Calculated properties

1. wurtzite Al0.75Sc0.25N with B on 8.33% of the cation sites, (0001) film at +3% biaxial strain, one quasi-random Al32Sc12B4N48 cell: r2SCAN+rVV10 average Born dynamical charge of N transverse to the c axis -2.68 e, mean BEC of N along c -2.94 e
2. *SiH2 → *SiH + *H over Rh(111): harmonic transition-state theory on RPBE//rev-vdW-DF2 (remark: further bonds break past the saddle) common logarithm of the rate constant of the back reaction in s⁻¹ per site, at 300 °C and unit coverages 9.1
3. free-standing (100) slab of monoclinic (P21/c) Hf0.5Zr0.5O2 with 6 cation layers, 1 NH3 adsorbed on each side of the slab per 27 Å² cell, alternating Hf and Zr cation planes: HSE06 on r2SCAN+rVV10 geometries (remark: not checked against measurements; sensitive to the arrangement of H) absolute difference in E_vac between the top and bottom surfaces 0.00 eV, ionization energy shift with respect to the bare film (referenced to the bulk band edge, average of both faces) -2.04 eV
4. 1.5×10²¹ cm⁻³ Te-doped Si3Ge (P-4m2 host, Si-site dopant fraction 4.17%), ordered alloy, periodic array of neutral dopants, site beside 2 Si and 2 Ge, at the undoped r2SCAN lattice, site symmetry mm2, no spin-orbit coupling: HSE06 on r2SCAN geometries (remark: not checked against measurements; another form is close in energy, and other methods may prefer it; the sampled k-points may miss some valleys) εF − εc for the undoped host with a jellium background at matched electron concentration 0.746 eV
5. Ru(0001) with adsorbed CH3C(C)C(CH2)O: rev-vdW-DF2 net atoms-in-molecules (AIM) charge of the adsorbate -1.01 e, ΔΦ (after minus before adsorption) at one adsorbate per 1.02 nm² -0.45 eV, highest harmonic vibrational frequency of the adsorbate 3078 1/cm
6. cyclo[C(CC)CCH(O)CHCHCH]* + O* → cyclo[C(CC)CCH(O)CCHCH]* + OH* on Mo(111): r2SCAN+rVV10//rev-vdW-DF2 (remark: not checked against measurements) reaction energy relative to isolated adsorbed species, without coadsorbate interactions 0.87 eV
7. Ti-doped t-ZrO2 (P42/nmc, 3.12% Ti on cation sites), zero external stress, random alloy modelled by one Zr31TiO64 SQS: r2SCAN meta-GGA (remark: not checked against measurements) pseudocubic lattice parameter, shortest axis 5.087 Å, middle pseudocubic lattice parameter 5.087 Å, long-axis lattice parameter of the pseudocubic cell 5.225 Å
8. Al-doped rutile TiO2 with 2 Al replacing Ti and 1 O vacancy per 8 formula units, most stable of the configurations tested, unstressed, monoclinic Cm, axes as in ideal rutile with a ≤ b: DFT-LDA (remark: not checked against measurements; a lower form of the rutile cell exists; undoped rutile TiO2 comes out much too soft; includes local shifts around the defects) mean polar off-centring of titanium along the a axis 0.033 Å, site-averaged Ti polar displacement δb 0.033 Å, average polar shift of Ti in the c direction 0.041 Å, ionic contribution to the polarization based on formal charges 11.5 μC/cm2
9. wurtzite-structure GaN with 33.3% of its cation sites occupied by In, (0001) film, +2% biaxial strain, one Ga32In16N48 SQS, single-domain: DFT-LDA (remark: not checked against measurements) piezoelectric constant e33 1.25 C m⁻², piezoelectric constant e31 -0.35 C m⁻², piezoelectric constant e15 -0.27 C m⁻², effective piezoelectric stress coefficient e31,f of a clamped film -0.74 C m⁻²
10. third transition state in the aqueous cleavage of the Si-O bond of Si(OH)F2-OSi(OH)3 (a cluster model of SiO2) by HF with H3O⁺, 3 further explicit waters, etchant at 1 mol/L, its parts already together, associative path; at this point: Si-O breaks: ωB97M-V/SMD//B3LYP-D4 Si–O(leaving group) Wiberg bond index 0.24, IAO-derived charge of the silicon center 2.06 e, IAO atomic charge on the departing O atom -0.88 e
11. amorphous SiO2 with 4.1 F per nm², reaction MoCl5 → MoCl4* + Cl*, 1.45 nm² cell: r2SCAN+rVV10 (remark: this method missed its lab check on barriers; one patch of a glass that a learned potential made; the slab has a lower form) surface reaction barrier starting from the adsorbed state 2.69 eV, transition-state energy referenced to the reactants at infinite separation 2.02 eV
12. low-density a-InGaZnO4 model with ρ = 4.75 g·cm⁻³, O atom (bonded to 2 In and 1 Ga at 1.81 to 2.21 Å), no defects, quench #1: r2SCAN with semicore states (remark: such values missed their lab check; a learned potential made the glass; the sign means little, as η is near 1) ¹⁷O quadrupolar coupling constant C_Q -5.66 MHz